The Pb impurity on the (111) surface of cubic Cu (space group Fm-3m, cubic) (non-reconstructed (557) slab, (100)-type close-packed steps, terraces 12.4 Å across, Pb_ad in a terrace hcp site, line density 1/(7.6 Å) parallel to the step) was studied in GGA-PBEsol (remark: not checked against measurements; on a coarse k-mesh), where its relative energy ΔE with respect to the preferred terrace adatom site equals 0.00 eV.